formula  space group  functional  remark  residual resistivity per at.% excess Co (dilute limit, Co interstitials as the compensating defect) [uOhm cm]  off-stoichiometry residual resistivity coefficient per at.% Si excess, for Si atoms occupying Co sites at low defect concentration [uOhm cm]
CoSi2 (cobalt disilicide)  Fm-3m  r2SCAN + defect scattering theory  not checked against measurements  7.53  7.26